Calculated properties

HfSnSiGeO8 (I-4m2, #119)
functional: mBJ
average electron effective mass: 0.49 mₑ